First-principles data

PBEsol predicts that a sheet of In2PCl2I has a calculated band gap of 0.15 eV. PBE+D3(BJ) predicts that InSbSeTe2 (R3m) (-4.5% biaxial strain in the (0001) plane, other dimensions held) has a calculated band gap of 0.00 eV. PBE+D3(BJ) gives AlBrPRb (Cc, #9) ((100) in-plane biaxial strain of +0.5%) a calculated band gap of 2.06 eV. HSE06 predicts that LuYSc2O6 (lutetium yttrium scandium oxide) (P4/mmm, #123) (using the LuYAl2O6 cell parameters) has a calculated band gap of 3.96 eV.